{"compound": "rhombohedral ZnGaInO4", "space_group": "R3m, #160", "system": "+1.5% [1-100] uniaxial strain, lateral dimensions fixed", "method": "PET-OMat-S (machine-learned potential)", "energy difference ΔE with respect to the unstrained lattice [meV/atom]": 1.917, "longitudinal stress in uniaxial tension (+) or compression (−) [GPa]": 3.338}
{"compound": "PdAu2In", "space_group": "P4/mmm", "method": "HSE", "bulk modulus B [GPa]": 137}
{"compound": "InGaAl2O6", "space_group": "R-3", "method": "PET-OMAD-S (machine-learned potential)", "GH [GPa]": 88.59, "Young's modulus (Voigt–Reuss–Hill average) [GPa]": 226.2, "c11 [GPa]": 362.7, "c12 [GPa]": 125.5, "c13 [GPa]": 76.36, "c33 [GPa]": 265.4}
{"compound": "orthorhombic ordered In0.2Ga0.2Al0.6Sb", "space_group": "Imm2, #44", "method": "rVV10", "remark": "doubtful: it includes the strain energy of another functional's geometry", "formation energy from the elements [eV atom⁻¹]": -0.12}
{"compound": "monoclinic CaN2Cl2", "space_group": "C2/m, #12", "method": "MACE-MPA-0+D3(BJ) (machine-learned potential)", "cell volume per atom [Å^3/atom]": 27.1}
{"compound": "Hf2CSn MAX phase", "method": "HSE", "calculated band gap Eg [eV]": 0.00}
{"compound": "hexagonal YAgO2", "space_group": "P6_3/mmc, #194", "method": "HSE", "calculated lowest direct bandgap [eV]": 3.193}
{"compound": "tetragonal CuCaSiGe2", "space_group": "I4mm, #107", "method": "GGA-PBEsol", "cell volume per atom [Å^3/atom]": 17.9}